Formula & Symmetry & System & Theory & Remark & Result & lab value \\
\hline
GeO₆PbSe & P312 & -1.5% strain applied along the [0001] axis & DFT-r2SCAN & - & volume per atom 12.7 Å^3/atom & - \\
TiNi3 & P63/mmc & - & OFR2 & doubtful: it includes the strain energy of another functional's geometry & formation energy from the elements -0.48 eV atom⁻¹ & TiNi3 (D024, P63/mmc): formation enthalpy = -140 kJ/mol \\
Cd₂GeP₂Sb₂Sn & C2 & - & DFT-PBEsol & - & lowest optical-branch frequency at the BZ center (negative for an imaginary mode) 40.22 cm-1 & - \\
La2RhPt3Si4 & P-4m2 & - & r²SCAN+rVV10 & doubtful & D(E) averaged from about 0.2 eV below to about 0.2 eV above EF 0.516 states/eV per atom & - \\
MgO₅V₂ & Cmcm & +2.4% strain applied along the [001] axis & HSE12 & - & computed band gap Eg 4.25 eV & - \\
HfSSe & - & two-dimensional structure & DFT-r2SCAN & - & mean NN distance 2.603 Å; thickness between the outermost atoms 3.209 Å; cell length a 3.596 Å; average distance from the Hf site to its 6 nearest neighbors 2.625 Å & - \\
NpSbTe & P4/nmm & - & MVS & - & D(E) averaged from about 0.2 eV below to about 0.2 eV above EF 0.207 states/eV per atom; spin polarisation in the vicinity of the Fermi level 7.84 %; largest local magnetic moment (spin contribution) 3.892 μ_B & - \\
BiOBr & - & sheet, on the lattice of BiOCl & SCAN & - & E_vac − E_CBM 4.67 eV & - \\
CdCu₄HgI₈ & Amm2 & - & DFT (LDA) & - & volume per atom 30.3 Å^3/atom & - \\
Ni₂NpSn₂ & I4/mmm & - & DFT-HSE06 & doubtful: the cells may be in different spin or electronic states, so their differences needn't come from the stated change & largest local magnetic moment (spin contribution) 3.937 μ_B & - \\
V2Pt3Zn & P4/mmm & +0.8% biaxial strain in the (110) plane & DFT-r2SCAN & - & perpendicular strain ε⊥ along the (110) normal -0.845 % & - \\
C₃H₆N₈ & P-1 & -1% equibiaxial strain in (001) & DFT (LDA) & - & computed smallest direct gap 3.982 eV & - \\
Hg₂S₆SnZn₃ & P1 & -3.6% strain along [100], no Poisson relaxation & DFT-r2SCAN & - & E_strain 9.161 meV atom⁻¹; uniaxial tensile stress (negative in compression) -3.523 GPa & - \\
Co₂GeNi₂Si & P4mm & same cell size and shape as Pt₂Ni₂GeSi & DFT-PBEsol & - & D(E) averaged from about 0.2 eV below to about 0.2 eV above EF 1.361 states/eV per atom; spin polarisation in the vicinity of the Fermi level -71.41 %; G_VRH 39.11 GPa; E_Hill 103.5 GPa; second-order elastic constant C11 125.4 GPa; second-order elastic constant C12 80.33 GPa & - \\
GeSi3C3Sn & P3m1 & -3% uniaxial strain along [0001] & rMS-RPBEl & - & volume per atom 14.0 Å^3/atom & - \\
LaLu3As4 & Cmmm & - & PET-OMat-S (machine-learned potential) & - & G_VRH 47.28 GPa; E_Hill 117.7 GPa; Poisson's ratio (Voigt–Reuss–Hill average) 0.244; longitudinal sound velocity vl (polycrystalline) 4.165 km/s; S-wave velocity of the polycrystalline material 2.423 km/s; elastic Debye temperature θD 274.3 K & - \\
Al₂GaInSb₄ & P222 & applied [010]–[100] shear of +1.12% & WC & - & D(E) averaged from about 0.2 eV below to about 0.2 eV above EF 0.372 states/eV per atom & - \\
I₄Sb₄Se₃Te & P3m1 & - & rVV10 & - & formation energy from the elements -0.46 eV atom⁻¹ & - \\
CClN & Pmmn & on the lattice of CBrN & HLE17 & doubtful & hole effective mass (harmonic mean over directions) 5.334 m_e & - \\
Fe₇Ni₂ & P-3m1 & +1.2% equibiaxial strain in (0001) & DFT-PBEsol & - & computed band gap Eg 0.00 eV & - \\
C₆TiW₃Zr₂ & P4mm & +1% equibiaxial strain in (100) & DFT-r2SCAN & - & D(E) averaged from about 0.4 eV below to about 0.4 eV above EF 0.362 states/eV per atom; E_strain 3.544 meV atom⁻¹; direction-averaged in-plane stress σip (positive for tension) 5.466 GPa & - \\
Al₈Ti & I4/mmm & - & rev-vdW-DF2 & - & volume per atom 16.4 Å^3/atom & - \\
CoFeV & P4/nmm & - & MACE-MPA-0 (machine-learned potential) & - & second-order elastic constant C44 96.01 GPa; Poisson's ratio (Voigt–Reuss–Hill average) 0.355 & - \\
CV₂ & P-3m1 & - & PBEsol+DMFT & - & maximum long-time d-shell magnetic moment in the paramagnetic phase 0.059 μ_B; largest instantaneous d-shell moment m_inst 1.771 μ_B; quasiparticle mass enhancement factor m*/mb 1.202 & - \\
V3GaC & Pm-3m & - & DFT-PBEsol & - & volume per atom 12.2 Å^3/atom & - \\
Ni₂Pd₂Sn₃ & Amm2 & - & DFT-r2SCAN & - & D(E) averaged from about 0.2 eV below to about 0.2 eV above EF 0.482 states/eV per atom & - \\
AlFe₂Ir₂SnTi₂ & P-4m2 & - & HISS & - & D(E) averaged from about 0.2 eV below to about 0.2 eV above EF 0.098 states/eV per atom; spin polarisation in the vicinity of the Fermi level 99.71 % & - \\
In5GaP6 & P3m1 & - & r²SCAN+D4 & doubtful: it includes the strain energy of another functional's geometry & formation energy from the elements -0.36 eV atom⁻¹ & - \\
TiCoNi2 & P4/mmm & +2% biaxial strain in the (001) plane & WC & - & magnetic moment 0.18 μB per atom & - \\
Ge₄HfTa₆Zr & Amm2 & - & PET-OMat-S (machine-learned potential) & - & volume per atom 17.9 Å^3/atom & - \\
MnNi₄Pd₃ & Immm & same cell size and shape as MnPd₃Cu₄ & DFT-r2SCAN & - & D(E) averaged from about 0.2 eV below to about 0.2 eV above EF 0.868 states/eV per atom; spin polarisation in the vicinity of the Fermi level -75.42 %; largest local magnetic moment (spin contribution) 4.082 μ_B & - \\
AlAu & P2₁/m & - & HISS & - & volume per atom 16.9 Å^3/atom & - \\